Simulation summary

[r²SCAN+rVV10] Hf2SSe2Te in P3m1, under 0.5 GPa: N(E) within ~0.2 eV of EF = 0.167 states/eV per atom
[PBE] Sr2CuAsO6 in Fm-3m: N(E) within ~0.2 eV of EF = 0.522 states/eV per atom
[PET-OMat-S (machine-learned potential)] Pb3SnTi2O9 in Pmm2, +3.6% (010) biaxial strain: cell volume per atom = 15.2 Å³/atom
[GFN1-xTB (tight binding)] TaWMo2Se8 in Pmm2: cell volume per atom = 19.1 Å³/atom
[r²SCAN+D3(BJ)] 2H-WSe2 in P63/mmc: wavenumber of the lowest-lying optical phonon at the Brillouin zone centre (negative if imaginary) = 22.49 1/cm, average high-frequency dielectric constant = 11.82
[PBEsol] NiAs-type chromium(II) telluride: N(E) within ~0.2 eV of EF = 0.576 states/eV per atom, spin polarisation in the vicinity of the Fermi level = 40.63 %, highest spin magnetic moment among all atomic sites = 3.570 μB [measured: ordered moment 2.45 μB (NiAs type, for Cr)]
[PBE+D3] MgZnTe2 in P3m1, -2.4% (0001) biaxial strain: directional harmonic mean hole mass ⟨1/mh*⟩⁻¹ = 0.313 mₑ, E_strained − E_unstrained = 9.402 meV per atom, average in-plane stress (tensile positive) = -2.051 GPa
[PBEsol] Hf2TiVO8 in P2, -1.2% uniaxial deformation along [010]: lattice constant a = 5.479 Å, b-axis length = 5.397 Å, unit cell dimension c = 5.699 Å, density = 6.538 g/cc, mean nearest-neighbour distance = 1.929 Å, distance from hafnium to the closest atom in its first coordination shell = 2.030 Å
[AM05] Ba2MgF6 in P-3m1: directional harmonic mean hole mass ⟨1/mh*⟩⁻¹ = 6.872 mₑ
[PBE] Mn2AuZn in P4/mmm, -0.75% uniaxial strain along [001]: net spin moment = 0.00 μ_B/atom
[SevenNet-l3i5 (machine-learned potential)] Co6TiSiGe5 in P6mm, -1.5% uniaxial deformation along [0001]: E_strained − E_unstrained = 2.733 meV per atom, uniaxial stress (tension positive) = -4.600 GPa
[PET-OMAD-S+D3(BJ) (machine-learned potential)] ZrSi5C6 in P31m (remark: without LO-TO splitting): highest optical phonon frequency at Γ = 911 1/cm